formula, symmetry, theory, remark, E_form [eV per atom]
rhombohedral Mg2 Pt1 Sr1, No. 160, GGA-PBEsol, -, -0.47
trigonal S2 Se1 Te1 Ti2, No. 156, r2SCAN+rVV10, -, -1.32
tetragonal N1 Ti1 V1, No. 123, SCAN+rVV10, -, -1.26
Sc4In3N7, R3m, HSE, -, -1.06
tetragonal Ag4 Au1 Ni1, No. 123, HSE, -, 0.11
hexagonal Nb2 Si1, No. 194, r²SCAN, -, -0.38
monoclinic Ag2 Cd1 Ge1 Se3 Te1, No. 8, DFT-LDA, -, -0.19
HgCd5Se2Te4, P3m1, AM05, doubtful: it includes the strain energy of another functional's geometry, -0.41
monoclinic Al1 N3 Sc2, No. 11, HSE, doubtful: it includes the strain energy of another functional's geometry, -1.78
CuAgTe4O10, P-1, rVV10, -, -0.94
rhombohedral Ag3 N1 O3 S1, No. 161, GGA-PBEsol, -, -0.37
BaSrPtGa, R3m, HSE, -, -0.71
rhombohedral Rh5 Sn1, No. 155, r²SCAN, -, -0.11
Ti2PdIn, P4/mmm, MS-PBEl, doubtful: it includes the strain energy of another functional's geometry, -0.41
orthorhombic Ag1 Pd1 Sc1 Y1, No. 38, optB88-vdW, doubtful: it includes the strain energy of another functional's geometry, -0.58
CaS3, Aea2, PBEsol+D3(BJ), -, -1.22
tetragonal Mo1 Si2 Ta2, No. 127, PET-OMAD-S (machine-learned potential), -, -0.57
hexagonal Hf3 N4 V1, No. 187, r2SCAN-L, -, -1.58
Ra4SbP3H4, R3m, r²SCAN, -, -0.76
NaMgAuF6, P312, SCAN, -, -2.34
trigonal Ge3 Pb2 Si1, No. 156, r²SCAN, -, 0.26
tetragonal Ni1 Ta2 V1, No. 123, MACE-MPA-0 (machine-learned potential), -, -0.11
orthorhombic Ag2 Mg1 S4 Si1, No. 31, r²SCAN, -, -0.80
IrB, Pnma, TM, -, -0.18
tetragonal Be1 Cd1 P4 Sn2, No. 82, r²SCAN, -, -0.21
tetragonal Au1 Cu3 Ni2, No. 123, optB88-vdW, -, 0.03
tetragonal Al4 Cu1 Si1, No. 141, mBEEF, doubtful: it includes the strain energy of another functional's geometry, -0.04
trigonal N1 Zr2, No. 164, MACE-MPA-0 (machine-learned potential), -, -1.24
rhombohedral C4 Ca3 Mg1 N8, No. 166, r²SCAN, -, -0.99
tetragonal Ga1 N6 Sc2 Y3, No. 123, PET-MAD-S 1.6 (machine-learned potential), -, -1.64
triclinic Au2 Hg2 S5 Sc2 Te1, No. 1, GGA-PBEsol, -, -0.69
tetragonal Ba1 Cu1 Ga3, No. 107, optPBE-vdW, -, -0.40